Simulation summary

the reaction hfac* + CH3OH* → Hhfac* + CH3O* on Ru(0001), Hhfac: hexafluoroacetylacetone (enol), hfac: hexafluoroacetylacetonate; r2SCAN+rVV10//rev-vdW-DF2 (remark: the same calculation in rev-vdW-DF2 missed its lab check; a lower minimum lies just before the saddle); Ea relative to separately adsorbed reactants 0.09 eV